Computed values

Interstitial Pt in 4H-SiC (P63mc) (4H polytype, charge +1, spin 1/2, about C1 symmetry) was studied in DD-PBE0 on HSE06 geometries, where its total spin population on the C atoms equals 0.71 electrons, its total spin population on the Pt atoms equals 0.15 electrons and its total spin population on the Si atoms equals 0.14 electrons.

Within HSE06, a C vacancy near the interface of nitridated SiO2 with the polar faces of 4H-SiC (3.8 Å into the 4H-SiC from interface 1, the Si face, (0001), of 4H-SiC against nitrided SiO2, at a site bonded to 4 Si) (remark: one site in one model; this method missed its lab check; includes rebonding) is found to have a configuration coordinate displacement ΔQ for the 0/-2 transition of 6.9 amu^½ Å.